| formula | case | method | remark | result |
|---|---|---|---|---|
| a 3-layer stack of InSe in AbbA BccB CbbC stacking | sites lettered from the bottom, anions in capitals | r2SCAN+rVV10 | not checked against measurements | mean electrostatic potential at layer 2's atoms minus layer 1's (from the bottom) 10.8 mV; electron transfer upward from layer 1 to layer 2 0.24 ×10¹² cm⁻²; mean electrostatic potential at layer 3's atoms minus layer 2's (from the bottom) -12.7 mV; electron transfer upward from layer 2 to layer 3 0.09 ×10¹² cm⁻² |
| 4L-MoS2 in the AbA-BcB-AbA-BcB configuration | stacking written from the bottom layer up, anion sites capitalized | rev-vdW-DF2 | not checked against measurements | mean electrostatic potential at layer 2's atoms minus layer 1's (from the bottom) -51.2 mV; mean electrostatic potential at layer 3's atoms minus layer 2's (from the bottom) 60.2 mV; mean electrostatic potential at layer 4's atoms minus layer 3's (from the bottom) -70.1 mV |
| van der Waals stack of 5 WSe2 sheets in the order AbA, CaC, AcA, CaC, AbA | stacking written from the bottom layer up, anion sites capitalized | r2SCAN+rVV10 | not checked against measurements | mean electrostatic potential at layer 2's atoms minus layer 1's (from the bottom) 53.8 mV; electron transfer upward from layer 1 to layer 2 -1.49 ×10¹² cm⁻²; mean electrostatic potential at layer 3's atoms minus layer 2's (from the bottom) 0.6 mV; electron transfer upward from layer 2 to layer 3 0.01 ×10¹² cm⁻²; mean electrostatic potential at layer 4's atoms minus layer 3's (from the bottom) -0.6 mV; electron transfer upward from layer 3 to layer 4 -0.01 ×10¹² cm⁻² |
| 4-layer stack of BN in Ab Bc Ca Bc stacking | stacking written from the bottom layer up, anion sites capitalized | HSE06 on r2SCAN+rVV10 geometries | not checked against measurements | mean electrostatic potential at layer 2's atoms minus layer 1's (from the bottom) 133.8 mV; mean electrostatic potential at layer 3's atoms minus layer 2's (from the bottom) 113.1 mV; mean electrostatic potential at layer 4's atoms minus layer 3's (from the bottom) -129.6 mV |
| 3-layer stack of GaSe in AbbA CaaC AbbA stacking | stacking written from the bottom layer up, anion sites capitalized | optB86b-vdW | not checked against measurements | mean electrostatic potential at layer 2's atoms minus layer 1's (from the bottom) 34.3 mV; mean electrostatic potential at layer 3's atoms minus layer 2's (from the bottom) -34.3 mV |
| 6-layer WS2 with AbA BcB AbA BcB AbA BcB stacking | stacking written from the bottom layer up, anion sites capitalized | DFT (LDA) | not checked against measurements | mean electrostatic potential at layer 2's atoms minus layer 1's (from the bottom) -66.0 mV; mean electrostatic potential at layer 3's atoms minus layer 2's (from the bottom) 76.7 mV; mean electrostatic potential at layer 4's atoms minus layer 3's (from the bottom) -76.7 mV; mean electrostatic potential at layer 5's atoms minus layer 4's (from the bottom) 77.1 mV; mean electrostatic potential at layer 6's atoms minus layer 5's (from the bottom) -90.7 mV |
| a 3-layer stack of α-In2Se3 (fourfold side down) in AbBcA BaAcB AbBcA stacking | sites lettered from the bottom, anions in capitals | r2SCAN+rVV10 | not checked against measurements; rough, as the gap is nearly or fully closed | mean electrostatic potential at layer 2's atoms minus layer 1's (from the bottom) -857.1 mV; electron transfer upward from layer 1 to layer 2 -11.90 ×10¹² cm⁻²; mean electrostatic potential at layer 3's atoms minus layer 2's (from the bottom) -833.4 mV; electron transfer upward from layer 2 to layer 3 -12.63 ×10¹² cm⁻² |
| stack of α-In2Se3-type In2S3 (fourfold side down), α-In2Se3-type In2S3 (fourfold side up) and α-In2Se3-type In2S3 (fourfold side down) (bottom to top) in AbBcA BcAaB AbBcA stacking | stacking written from the bottom layer up, anion sites capitalized | rev-vdW-DF2 with spin-orbit coupling | not checked against measurements | mean electrostatic potential at layer 2's atoms minus layer 1's (from the bottom) 6.0 mV; mean electrostatic potential at layer 3's atoms minus layer 2's (from the bottom) -17.2 mV |
| MoSe2 multilayer made of 4 monolayers ordered AbA, BaB, AcA, CaC from bottom to top | stacking written from the bottom layer up, anion sites capitalized | optB86b-vdW | not checked against measurements | mean electrostatic potential at layer 2's atoms minus layer 1's (from the bottom) 8.2 mV; mean electrostatic potential at layer 3's atoms minus layer 2's (from the bottom) -50.1 mV; mean electrostatic potential at layer 4's atoms minus layer 3's (from the bottom) -10.5 mV |
| 3-layer stack of GaS in AbbA BaaB AbbA stacking | stacking written from the bottom layer up, anion sites capitalized | DFT (LDA) | not checked against measurements | mean electrostatic potential at layer 2's atoms minus layer 1's (from the bottom) 6.1 mV; mean electrostatic potential at layer 3's atoms minus layer 2's (from the bottom) -6.1 mV |
| 3-layer stack of WSi2N4 in AbBcBbA CaAbAaC AbBcBbA stacking | stacking written from the bottom layer up, anion sites capitalized | r2SCAN+rVV10 | not checked against measurements | mean electrostatic potential at layer 2's atoms minus layer 1's (from the bottom) -125.5 mV; electron transfer upward from layer 1 to layer 2 2.70 ×10¹² cm⁻²; mean electrostatic potential at layer 3's atoms minus layer 2's (from the bottom) 125.5 mV; electron transfer upward from layer 2 to layer 3 -2.70 ×10¹² cm⁻² |